Simulation summary

Crystal & System & Theory & Remark & Migration energy of the Y–vacancy pair on Rh sites along [-101] [eV] & Migration energy of the Y–vacancy pair on Rh sites along [1-21] [eV] \\
\hline
Y transport along the coincidence interface of Rh(111) with SiO2(0001) (α-quartz, O-terminated) & periodic interface cell with 13:4 surface cells, 13.9° between the lattices, SiO2 strain -1.5% × -1.5% & DFT-r2SCAN & this method missed its lab check; an idealized interface & 3.22 & 3.22 \\